First-principles data

Au2Cu3Al2, (001) film, about 13 Å thick (on the ordered crystal's own axes), with In for the outermost Al
functional: hybrid DFT (HSE06)
theoretical band-gap energy: 0.0 eV

Cd$_{2}$Mg$_{2}$AsSe$_{2}$I in P1
functional: hybrid DFT (HSE06)
mixing energy relative to Cd$_{4}$AsSe$_{2}$I and Mg$_{4}$AsSe$_{2}$I in the I$\bar{4}$ structure: -6.309 meV atom⁻¹

Sr3Bi2S4Te2 in R-3m, K substituting for Sr (site 2 of 2), 1 in 9
functional: HSE06+D3(BJ)
remark: doubtful
net magnetic moment of the simulation cell (spin only): 0.500 Bohr magnetons
max. atomic spin moment m$_{s}$: 0.163 Bohr magnetons

InPd$_{4}$Sr in F$\bar{4}$3m, substitutional gold on the palladium site ($\mathrm{Au_{Pd}}$), sublattice concentration 1/16
functional: r2SCAN+rVV10
N(E) within ~0.4 eV of E$_{F}$: 0.398 states/eV per atom